Simulation summary

formula; space group; case; theory; remark; result
N; P-1; -; LDA; -; lowest optical phonon at the zone centre (negative if imaginary) 74.40 cm⁻¹
Mg4SiGeO8; P3m1, No. 156; -; PBEsol; -; theoretical band gap 3.91 eV
YNi4Si; Cmmm; -; r²SCAN; -; energy of formation -0.59 eV per atom
InGa4P2Sb3; R3m, No. 160; on the lattice of InGa4P2As3; PBEsol; without LO-TO splitting; top optical phonon 408 cm⁻¹
CuCrSe2; R3m, No. 160; at 10 GPa; PBEsol; -; net moment 0.73 μB per atom
Li4OBr2; I4/mmm, No. 139; +2.25% uniaxial strain along [110]; HSE06; -; volume 15.2 Å³ per atom
TiNbCu2Si4; P4mm, No. 99; -; PET-OMAD-S (machine-learned potential); -; bulk modulus 143 GPa
Hg4ZnS2Te3; R3m, No. 160; -; r²SCAN; -; lowest optical phonon at the zone centre (negative if imaginary) 14.49 cm⁻¹
AuZn2AlTe4; I-42m; -; PBEsol; -; mean electron mass 0.06 electron masses
VRu; Cmmm, No. 65; -; HISS; -; lowest optical phonon at the zone centre (negative if imaginary) -86.43 cm⁻¹
B2NP; P3m1; +1% biaxial strain in the (10-10) plane; r²SCAN; -; volume 8.9 Å³ per atom
In4Al2NSb5; Pm; -; r²SCAN; -; mean distance from Sb to its 4 nearest neighbours 2.761 Å
1T-VSe2; -; -; r²SCAN+D3(BJ); -; "density of states within about 0.4 eV of the Fermi level 0.583 states/eV per atom; spin polarisation near the Fermi level 78.12 %; highest zone-centre vibration of the computed cell 316.5 cm⁻¹; largest spin moment on one atom 1.294 μB"
MgPt2Si2; C2/m, No. 12; -; WC; -; energy of formation -0.72 eV per atom
NaBaSrO6I; F-43m; -; r²SCANh+SOC; doubtful: the cell and its end members may not have kept one structure; energy of mixing from NaBa2O6I and NaSr2O6I in the Fm-3m structure 7.582 meV/atom
NaCl-type InSe; -; +0.75% biaxial strain in the (001) plane; PBEsol+SOC; doubtful: the k-mesh, or the interpolation on it, may be too coarse; "energy relative to the unstrained cell 0.978 meV/atom; mean in-plane stress, positive in tension 0.719 GPa"